With r²SCAN+rVV10//rev-vdW-DF2, we obtain for NH2NH on Ru(0001) in the presence of preadsorbed acac (1.9 ligands/nm²) (1.59 nm² cell, acac: acetylacetonate) (remark: the same calculation in rev-vdW-DF2 missed its lab check on clean surfaces; the clean surface's cell may differ in width) a ΔΔE_ads vs. clean surface (positive = weaker binding) of 0.24 eV. With rev-vdW-DF2, we obtain for RhCp(CO)2 adsorbed on Rh(111) precovered with 3.8 NH per nm² (1.57 nm² cell) (remark: this method missed its lab check on clean surfaces; it may split as it lands) a ΔΔE_ads vs. clean surface (positive = weaker binding) of 0.30 eV. Calculations on CH3O adsorbed on (110)-oriented molybdenum after prior adsorption of 2.3 C₅H₅ groups per nm² (surface cell area 1.75 nm²) with optB88-vdW//rev-vdW-DF2 (remark: the same calculation in rev-vdW-DF2 missed its lab check on clean surfaces; the clean surface's cell may differ in width) yield a ΔΔE_ads vs. clean surface (positive = weaker binding) of 0.11 eV. Calculations on the HCOO adsorbate on Ir(111) with an existing adlayer of 1.9 C5H4Me per nm² (surface cell area 1.61 nm²) with r²SCAN+rVV10//rev-vdW-DF2 (remark: the same calculation in rev-vdW-DF2 missed its lab check on clean surfaces; the clean surface's cell may differ in width) yield a ΔΔE_ads vs. clean surface (positive = weaker binding) of 0.05 eV. With r²SCAN+rVV10//rev-vdW-DF2, we obtain for atomic Si adsorbed on Co/Si-terminated CoSi(100) precovered with 14.1 Si per nm² (surface cell area 1.56 nm²) (remark: the same calculation in rev-vdW-DF2 missed its lab check on clean surfaces; an adsorbed state may be short-lived; the slab's lower magnetic state isn't used; the clean surface's cell may differ in width) a ΔΔE_ads vs. clean surface (positive = weaker binding) of 0.34 eV. Calculations on RuF3 on the Al-terminated (100) surface of RuAl precovered with 4.7 I/nm² (surface cell area 1.07 nm²) with optB88-vdW//rev-vdW-DF2 (remark: the same calculation in rev-vdW-DF2 missed its lab check on clean surfaces; an adsorbed state may be short-lived) yield a ΔΔE_ads vs. clean surface (positive = weaker binding) of -0.01 eV. Calculations on cyclo[CCHCHCHCH] adsorbed on Si-terminated C54-TiSi2(111) precovered with 8.8 Si per nm² (1.36 nm² cell) with r²SCAN+rVV10//rev-vdW-DF2 (remark: the same calculation in rev-vdW-DF2 missed its lab check on clean surfaces; the surface itself rearranges) yield a ΔΔE_ads vs. clean surface (positive = weaker binding) of 0.19 eV. Calculations on Al(CH3CH(CH2)CH3)3 adsorbed on Al/Ni-terminated NiAl(110) precovered with 7.3 CO per nm² (surface cell area 1.64 nm²) with r²SCAN+rVV10//rev-vdW-DF2 (remark: the same calculation in rev-vdW-DF2 missed its lab check on clean surfaces; it may split as it lands; an adsorbed state may be short-lived; it binds differently on the clean surface) yield a ΔΔE_ads vs. clean surface (positive = weaker binding) of 0.58 eV.